Calculated properties

an amorphous ternary oxide containing gallium and zinc in a mole ratio of 5 to 1 (defect-free) was studied in LAK ΔSCF on r2SCAN geometries (remark: such values missed their lab check; a learned potential made the glass), where its Δ⟨BE(O 1s) − BE(Zn 2p)⟩ vs crystalline ZnO, max over 8 quenched samples equals 0.13 eV and its 1-sigma scatter of the change in the average XPS binding energy difference O 1s − Zn 2p (8 quenched samples) equals 0.09 eV.